{"compound": "CaGa3Zn (100) surface", "space_group": "I4mm", "system": "8.3 Å thin film", "method": "DFT-LDA", "DOS within ~0.2 eV of EF [states/eV per atom]": 0.485}
{"compound": "YScPd2Ga2", "space_group": "P-3m1", "system": "(11-20) surface, 4.4 Å film", "method": "vdW-DF3-opt1", "DOS within ~0.2 eV of EF [states/eV per atom]": 0.756}
{"compound": "CoRhSi2Sr (100) surface", "space_group": "I-4m2", "system": "8.0 Å thin film", "method": "HISS", "DOS within ~0.2 eV of EF [states/eV per atom]": 0.282}
{"compound": "CaGeNi (100) surface", "space_group": "P4/nmm", "system": "8.3 Å thin film", "method": "DFT-LDA", "DOS within ~0.2 eV of EF [states/eV per atom]": 0.706}
{"compound": "FeHf4Pt (101) surface", "space_group": "P4/mcc", "system": "6.3 Å thin film", "method": "vdW-DF3-opt2", "DOS within ~0.2 eV of EF [states/eV per atom]": 1.143}
{"compound": "Al5Si (10-10) surface", "space_group": "P-62m", "system": "4.2 Å thin film", "method": "HSE12s", "remark": "doubtful", "DOS within ~0.2 eV of EF [states/eV per atom]": 0.443}
{"compound": "ClN2Sr2", "space_group": "C2/c", "method": "r2SCAN+SOC", "DOS within ~0.2 eV of EF [states/eV per atom]": 0.401}
{"compound": "CaInLaZn", "space_group": "F-43m", "method": "DFT-LDA", "DOS within ~0.2 eV of EF [states/eV per atom]": 0.559, "average electron speed at the Fermi level [10⁵ m/s]": 4.220}